When SiH2I2 on fluorinated α-Al2O3(0001) with 15.3 bridging F/nm² (molecular adsorption, coverage 0.73 nm⁻²) is calculated with rev-vdW-DF2//r2SCAN+rVV10 (remark: not checked against measurements), the electronic adsorption energy ΔE_ads, exothermic negative is -0.30 eV.

When EtSH adsorbed on Si(100)-(2×1), with one OH and one H on each dimer, and every OH on the same side of the row (molecular adsorption, coverage 0.85 nm⁻²) is calculated with CCSD(T)-corrected RPA+rSE//r2SCAN+rVV10 (remark: not checked against measurements), the electronic adsorption energy ΔE_ads, exothermic negative is -0.50 eV.

When SiMe3(NMe2) adsorbed on hydroxylated monoclinic HfO2(-111), with 2.3 terminal OH and 2.3 bridging OH per nm² (molecular adsorption, coverage 0.76 nm⁻²) is calculated with RPA@PBEsol//r2SCAN+rVV10 (remark: not checked against measurements), the electronic adsorption energy ΔE_ads, exothermic negative is -0.99 eV.

We ran RPBE-D3//r2SCAN+rVV10 on 2,2,6,6-tetramethyl-3,5-heptanedione (enol) adsorbed on amorphous SiO2 with 4.1 Si-CH3 per nm² (molecular adsorption, coverage 0.34 nm⁻²) (remark: not checked against measurements; one small patch, and a learned potential made the glass; at best metastable, as a reacted form is lower in r2SCAN+rVV10) and found that its electronic adsorption energy ΔE_ads, exothermic negative is -0.70 eV.

We ran r2SCAN+rVV10//rev-vdW-DF2 on H2 on Rh(111) with 11.9 preadsorbed O atoms per nm² (surface cell area 1.01 nm²) (remark: the same calculation in rev-vdW-DF2 missed its lab check on clean surfaces; the slab's lower magnetic state isn't used) and found that its adsorbate binding energy (negative = attractive) is -0.31 eV.

We ran r2SCAN+rVV10 on MeNH2 adsorbed on bare Mo(110) (molecular adsorption, coverage 0.89 nm⁻²) (remark: this method missed its lab check) and found that its electronic adsorption energy ΔE_ads, exothermic negative is -1.40 eV.

We ran RPBE//rev-vdW-DF2 on CO on Ru(10-15) with 14.8 preadsorbed O atoms per nm² (surface cell area 1.35 nm²) (remark: the same calculation in rev-vdW-DF2 missed its lab check on clean surfaces; the search may have missed a lower arrangement of the layer) and found that its adsorbate binding energy (negative = attractive) is -0.58 eV and its change in adsorption energy relative to the clean surface (positive = weaker binding) is 0.84 eV.

We ran RPBE//rev-vdW-DF2 on Al(N(CH3)2)F2(ads) on Al3Ta(110) with outermost Al layer (remark: the same calculation in rev-vdW-DF2 missed its lab check) and found that its adsorbate binding energy (negative = attractive) is -1.75 eV and its ΔEf (vs. Al(s), CH4(g), NH3(g), HF(g), H2(g)) is -2.15 eV.